Simulation summary

| Compound | Space group | experiment | Method | Remark | Result |
|---|---|---|---|---|---|
| cubic perovskite RbMgF3 | Pm-3m, No. 221 | - | r2SCAN, of the electrons alone, at long wavelengths | - | refractive index (RI) 1.464; Δn 0.000 |
| CaNiGe2 | Cmcm, No. 63 | - | r2SCAN, from the optical spectrum | - | ħω_p (Drude) 4.90 eV |
| CrVO4 | Cmmm, No. 65 | CrVO4 (phase II): band gap 2.6 eV | r2SCAN+U | - | calculated energy band gap 0.00 eV |
| Yb2Pb | P63/mmc, No. 194 | - | r2SCAN+U | - | valence energy difference E(3+) − E(2+) 0.87 eV per ion; divalent-to-trivalent volume collapse 12.0 % |
| LaSBr | Pnma | - | r2SCAN | - | static dielectric constant 16.6 |
| ScGaP2 | R3m, No. 160 | - | HSE06 | - | calculated smallest direct gap 1.65 eV |
| Ba2Mn2SbAsF2 | P4/nmm | - | r2SCAN | - | magnetization M 0.00 μ_B/atom |
| KPt2Te2 | P63/mmc, No. 194 | - | r2SCAN | - | average volume per atom 26.1 Å3/atom |
| PbBeSiO4 | Cc | - | r2SCAN | - | calculated energy band gap 4.56 eV |
| TaSeS | P63mc, No. 186 | - | r2SCAN | the magnetic order is undecided | maximum local magnetic moment 0.34 μB; J_s 0.13 T; magnitude of the spin polarisation P at the Fermi energy 50 %; E(lowest non-FM order) − E(FM) 1 meV per magnetic atom |
| HgGa2Te4 | P-42c, No. 112 | - | r2SCAN | - | average volume per atom 32.9 Å3/atom |
| Li2Rh2PdZn | P4/mmm | - | r2SCAN | - | mass per unit volume 8.42 g/cm³; E_coh 3.50 eV/atom; density of states at the Fermi level 0.744 per eV per atom |